Calculated properties

bare Cu(111) versus amorphous HfO2 with 6.7 OH per nm², initial uptake of MoO2Cl2 after the inhibitor 3-hexyne (100 Pa; a layer with a one-molecule gap in each cell wherever it stays), precursor at 10 Pa / transition-state theory on rev-vdW-DF2//r²SCAN+rVV10 (no better than guessing on published processes) (remark: this method missed its lab check on sticking probabilities; first steps on ideal surfaces, not a film's selectivity; one patch of a glass that a learned potential made; the limits are for a further step that takes 1 s or no time; this approach missed its lab check on selectivity; uptake on Cu(111) is rough) / lower bound on the orders of magnitude by which uptake is faster on Cu(111) than on HfO2 at 250 °C: -3.0 / lower bound on the orders of magnitude by which uptake is faster on Cu(111) than on HfO2 at 400 °C: -8.4 / lower bound on the orders of magnitude by which uptake is faster on Cu(111) than on HfO2 at 550 °C: -9.5 / log10(uptake rate on Cu(111) / uptake rate on HfO2) at 250 °C, upper limit: 0.0 / log10(uptake rate on Cu(111) / uptake rate on HfO2) at 400 °C, upper limit: -0.1 / log10(uptake rate on Cu(111) / uptake rate on HfO2) at 550 °C, upper limit: -0.1